Simulation summary

According to r²SCAN+rVV10, a free-standing (111) film of 5 cation layers cut from monoclinic (P21/c) ZrO2 (with 2 × (O replaced by 2 F) on each face per 49 Å² cell) (remark: not checked against measurements) has a σ_surf along the 7.33 Å cell vector (tension-positive convention) of 1.91 N/m, a surface stress perpendicular to the 7.33 Å cell edge (tensile positive) of 1.36 N/m and a surface shear stress magnitude along the 7.33 Å cell vector of 0.03 N/m.